Simulation summary

LAK on r²SCAN geometries gives a Ga atom (neighbours O at 1.82, 1.83, 1.84 and 1.86 Å; nearest metal Ga at 3.04 Å; 2.51 Å from the defect) at interstitial H (charge 0; as H on metal; nearest metals Zn at 1.7 Å, In at 2.4 Å, Ga at 2.5 Å, Ga at 2.6 Å and In at 3.0 Å) in amorphous phase of InGaZnO4 (3 K/ps quench) (remark: a learned potential made the glass; this form is never the stable one in HSE06) a s-orbital spin population in the atom's PAW sphere of -0.002 electrons, a p contribution to the atom's net spin in its projector augmented-wave (PAW) sphere of -0.003 electrons and an atomic d spin population ρd within the PAW radius of -0.001 electrons.